DFT results

crystal, symmetry, case, theory, remark, formation enthalpy [eV]
C9Ge5Si2, "Pm, No. 6", "neutral Ge interstitial, 32 atoms per supercell, pure elements as reference", DFT (LDA), doubtful: it includes the strain energy of another functional's geometry, 2.52
AgPRuSr, "P4/nmm, No. 129", "neutral vacancy on the Sr sublattice, 32 atoms per supercell, pure elements as reference", DFT-PBEsol, -, 2.60
Mg3YCu8, P1, "neutral Mg vacancy (next to 12 Cu, 1 Mg and 3 Y), 36-atom cell, from the pure elements", hybrid DFT (HSE06), doubtful: it includes the strain energy of another functional's geometry, 1.03
aluminum niobate, "C2/c, No. 15", "neutral interstitial H, 24 atoms per supercell, pure elements as reference", r2SCAN+D3(BJ), -, 0.93
AgCu2Se4Sn, "I-42m, No. 121", "neutral Sn-on-Se antisite, 32 atoms per supercell, pure elements as reference", r2SCAN+rVV10, doubtful: it includes the strain energy of another functional's geometry, 1.02
AlAs4Ga6P3, "Imm2, No. 44", "neutral Al-on-P antisite (site 3 of 3), 28 atoms per supercell, pure elements as reference", DFT (LDA), doubtful: it includes the strain energy of another functional's geometry, 2.51
CoMnNi6, "C2/m, No. 12", "neutral Co-on-Mn antisite, 32 atoms per supercell, pure elements as reference", DFT (r2SCAN), -, 0.62
Ba3Ge2Te6, "I4/mmm, No. 139", "neutral interstitial N, 33 atoms per supercell, pure elements as reference", DFT (LDA), doubtful: it includes the strain energy of another functional's geometry, 0.81
Br3FrNi, "P63/mmc, No. 194", "neutral vacancy on the Fr sublattice, 30 atoms per supercell, pure elements as reference", DFT (r2SCAN), -, 4.85
GeMgV, "P4/nmm, No. 129", "neutral Ge interstitial, 24 atoms per supercell, pure elements as reference", DFT (r2SCAN), -, 2.62
CuNb2Ti, "P4mm, No. 99", "neutral Ti-on-Nb antisite (next to 4 Cu, 8 Nb and 2 Ti), 32 atoms per supercell, pure elements as reference", r2SCAN+SOC, doubtful: it includes the strain energy of another functional's geometry, -0.20
Nb14WZn, "P4/mmm, No. 123", "neutral interstitial H, 32 atoms per supercell, pure elements as reference", DFT (r2SCAN), -, -0.43
CdZn2S2Se, R3m, "neutral Zn vacancy (next to 4 S), 24-atom cell, from the pure elements", DFT (r2SCAN), -, 4.07
GeSi9Sn2, "P1, No. 1", "neutral vacancy on the Sn sublattice (next to 4 Si), 24 atoms per supercell, pure elements as reference", hybrid DFT (HSE06), doubtful: it includes the strain energy of another functional's geometry, 3.65
Al3Ga4InN8, "Cm, No. 8", "neutral Al-on-Ga antisite (site 4 of 4), 32 atoms per supercell, pure elements as reference", SevenNet-l3i5 (machine-learned potential), -, -1.88
Zr2Ir3PtSi4, P-4m2, "neutral Zr-on-Ir antisite (4-fold site), 40-atom cell, from the pure elements", vdW-DF2, doubtful: it includes the strain energy of another functional's geometry, 2.04
GeHf2Sb, "R3m, No. 160", "neutral interstitial N, 28 atoms per supercell, pure elements as reference", BEEF-vdW, doubtful: it includes the strain energy of another functional's geometry, -0.16
vanadium monoboride, "Pnma, No. 62", "neutral vacancy on the B sublattice, supercell of 32 atoms, under vanadium-rich conditions", PET-OMat-S (machine-learned potential), -, 1.26
CaAu2, Imma, "neutral N interstitial, 24-atom cell, Ca-rich", SevenNet-l3i5 (machine-learned potential), -, 1.56
Al3NP2, "P-4m2, No. 115", "neutral P-on-Al antisite (site 2 of 3), 48 atoms per supercell, pure elements as reference", MACE-MPA-0+D3(BJ) (machine-learned potential), -, 1.53
Al6CuNi4Pt, "P4mm, No. 99", "neutral vacancy on the Ni sublattice (site 2 of 4), 24 atoms per supercell, pure elements as reference", vdW-DF2, doubtful: it includes the strain energy of another functional's geometry, 0.90
CdSn6ZnO8, Pm, "neutral O vacancy (site 6 of 8), 32-atom cell, from the pure elements", r2SCAN+D3(BJ), -, 3.11
SrRh2B2N, I4/mmm, "neutral B vacancy, 30-atom cell, from the pure elements", DFT (r2SCAN), -, 4.18
monoclinic lithium hexafluorovanadate(III), -, "neutral vacancy on the Li sublattice (site 5 of 5), 60 atoms per supercell, pure elements as reference", DFT (r2SCAN), -, 3.72
AuLa5Ru2, "Fmmm, No. 69", "neutral vacancy on the Ru sublattice, 32 atoms per supercell, pure elements as reference", r2SCAN+SOC, -, 1.15
Y3Sc3IrTe2, P31m, "neutral Ir interstitial, 27-atom cell, from the pure elements", DFT (r2SCAN), -, -0.21
MoRh4Pt4, I4/mmm, "neutral Pt vacancy, 27-atom cell, from the pure elements", hybrid DFT (HSE06), doubtful: it includes the strain energy of another functional's geometry, 1.77
ordered In0.875Al0.125P, "Fmm2, No. 42", "neutral vacancy on the In sublattice (site 3 of 3), 32 atoms per supercell, pure elements as reference", PET-OMat-S+D3(BJ) (machine-learned potential), -, 4.24
Ca4Y3ScTe8, R-3m, "neutral Y interstitial, 32-atom cell, from the pure elements", r2SCAN+SOC, doubtful: it includes the strain energy of another functional's geometry, 2.76
Co4NiCu, R3, "neutral Ni-on-Co antisite (next to 8 Co, 2 Cu and 2 Ni), 24-atom cell, from the pure elements", SevenNet-l3i5 (machine-learned potential), -, -0.10
AgAl4Co2Ni, "Cmmm, No. 65", "neutral Al-on-Ni antisite, 32 atoms per supercell, pure elements as reference", DFT (r2SCAN), -, 1.85
Mg3N8Si3Y2, "Pm, No. 6", "neutral vacancy on the N sublattice (site 4 of 6), 32 atoms per supercell, pure elements as reference", hybrid DFT (HSE06), doubtful: it includes the strain energy of another functional's geometry, 3.40